First-principles data

A substitutional phosphorus impurity at the oxygen site (PO) in sapphire (alumina) (spin magnetic moments of 0 and 1 μB in charge states +3 and +2, respectively, metastable in charge state +2) was studied in HISS (remark: it has rearranged away from the named sites; one charge is never the lowest (negative U); such values missed their lab check), where its reorganization energy in charge state +3, from the optimized geometry of charge state +2 equals 1.58 eV and its reorganization energy in charge state +2, from the optimized geometry of charge state +3 equals 2.06 eV.